Simulation summary

[DFT (PBEsol)] Nd₂FeNiO₆ [P4/mmm]: volume per atom = 10.6 A^3/atom
[DFT (PBEsol)] MnSn6 [Cmcm]: volume per atom = 24.2 A^3/atom
[MACE-MPA-0 (machine-learned potential)] sulvanite-type Cu₃VSe₄, P4̄3m starting geometry: volume per atom = 22.5 A^3/atom
[r2SCAN meta-GGA] SnSi₆CGe₆ [R3m]: volume per atom = 20.7 A^3/atom
[r2SCAN+rVV10] WTe₂ [P6̄m2]: volume per atom = 26.3 A^3/atom
[DFT (PBEsol)] WTi₂IrO₈ [Cmm2], +1.5% [001] uniaxial strain: volume per atom = 10.8 A^3/atom
[r2SCAN meta-GGA] AgInSeTe [R3m]: volume per atom = 31.3 A^3/atom
[PET-MAD-S 1.6 (machine-learned potential)] Ag₆Cu [C2/m]: volume per atom = 16.6 A^3/atom
[rev-vdW-DF2] Hf₃PtSe₈ [P3̄m1], -3% (0001) biaxial strain: volume per atom = 23.2 A^3/atom
[PET-OMat-S (machine-learned potential)] Ta₃W₂Nb [Cmmm]: volume per atom = 17.4 A^3/atom
[MACE-MPA-0 (machine-learned potential)] CaScZn₂Ge₂ [P3̄m1]: volume per atom = 19.9 A^3/atom
[revTPSS] VRe [Pm3̄m]: volume per atom = 13.6 A^3/atom